DFT results

Formula	Symmetry	System	Functional	Remark	Smallest-magnitude principal value of the ⁶⁹Ga hyperfine tensor [MHz]	Middle principal value of A(⁶⁹Ga) by magnitude [MHz]	Principal value of A(⁶⁹Ga) with the greatest magnitude [MHz]
wurtzite GaN	P63mc	Ca on Ga's site next to Cd on Ga's site, charge -1, spin 1/2, about Cs symmetry, nucleus: Ga with 4 N at 1.90 to 1.96 Å, 3.55 Å from the atom with the most spin, mean of 2 alike	HSE	the isotropic part lacks core polarization	-8.23	-9.23	-9.40
monoclinic gallia	-	lithium substitutional on gallium, charge 0, spin 1, on the Ga site with 4 O at a mean 1.84 Å, about C1 symmetry, nucleus: Ga with 6 O at 1.92 to 2.08 Å, 4.41 Å from the atom with the most spin	HSE	the isotropic part lacks core polarization	-27.4	-28.0	-28.4